Calculations on O interstitial at the 30° Shockley partial dislocation in cubic C [Fd-3m] (Burgers vector 1/6⟨112⟩, line along ⟨110⟩, glide plane (111), core structure: glide set, with its core atoms paired along the line, one defect per 10.1 Å of line) with r²SCAN yield a dNN(O), bulk, q = 0 of 1.27 Å, a q_Löwdin(O), bulk, defect charge 0 of -0.30 e and a ΔV_rel (bulk, q = 0) of 10.0 Å3.